{"compound": "Li2RhGeO6", "space_group": "Pnn2", "method": "DFT (r2SCAN)", "maximum on-site magnetic moment [μ_B]": 1.05, "spontaneous magnetization [T]": 0.00, "magnetic energy difference ΔE = E_other − EFM (lowest-energy other order) [meV per magnetic atom]": -57}
{"compound": "YHf3N3", "space_group": "R3m", "method": "DFT (r2SCAN)", "mass density [g/cm3]": 11.32, "cohesive energy (E_coh) [eV per atom]": 7.00, "Fermi-level density of states [per eV per atom]": 0.527}
{"compound": "PdVSe4", "space_group": "P-3m1", "method": "DFT-PBEsol", "shear elastic modulus [GPa]": 21, "Young's modulus E [GPa]": 55}
{"compound": "Cu2PtRuO5", "space_group": "P2/m", "method": "DFT (r2SCAN)", "ΔEf [eV per atom]": -0.8}